First-principles data

1. OH-terminated amorphous SiO2 (4.1 OH nm⁻²), reaction [C2H3O2]* + Hf(OiPr)4 → OiPr* + [C2H3O2]Hf(OiPr)3 (Hf(OiPr)4 = tetraisopropoxohafnium) at a full inhibitor layer of acetic acid (bound by AcOH + OH* → C2H3O2* + H2O; 3.4 per nm²), less one molecule per cell,, 1.45 nm² supercell, gas pressure 10 Pa: transition-state theory on HSE06-D3(BJ)//r²SCAN+rVV10 (remark: not checked against measurements; an unconfirmed saddle; one patch of a glass that a learned potential made; the slab has a lower form; with estimated vibrations) common logarithm of the net per-site reaction rate in s⁻¹ at 150 °C, competition from other reactions ignored 2.0, common logarithm of the net per-site reaction rate in s⁻¹ at 250 °C, competition from other reactions ignored 1.4, common logarithm of the net per-site reaction rate in s⁻¹ at 350 °C, competition from other reactions ignored 0.4